| crystal | space group | case | functional | remark | result |
|---|---|---|---|---|---|
| Si | No. 227 | Si-site N at a full 60° dislocation, Burgers vector 1/2⟨110⟩, line along ⟨110⟩, glide plane (111), core structure: glide set, with a 5/7 ring and its core atoms paired along the line, one defect per 15.4 Å of line | DFT-r2SCAN | this method missed its lab check | defect–dislocation binding energy for q = +1, positive for attraction 2.02 eV |
| GaAs | No. 216 | C_Ga at the Ga core of the perfect 60° dislocation, Burgers vector 1/2⟨110⟩, line along ⟨110⟩, glide plane (111), core structure: glide set, with a 5/7 ring and a single period, one defect per 16.0 Å of line | DFT-r2SCAN | this method missed its lab check in Si | E<sub>b</sub> to the dislocation (E<sub>b</sub> > 0 attractive), E<sub>F</sub> − E<sub>VBM</sub> = 0.16 eV 1.59 eV; E<sub>b</sub> to the dislocation (E<sub>b</sub> > 0 attractive), E<sub>F</sub> − E<sub>VBM</sub> = 0.72 eV 2.31 eV |
| SiC | No. 216 | substitutional Al on the Si site at the Si core of a Lomer dislocation, Burgers vector 1/2⟨110⟩, line along ⟨110⟩, glide plane (001), core structure: 5/7 ring, one defect per 12.3 Å of line | HSE06 on r²SCAN geometries | the same calculation in r2SCAN missed its lab check in Si; the crystal between the cell's cores is strongly sheared | defect–dislocation binding energy for q = -1, positive for attraction 0.73 eV |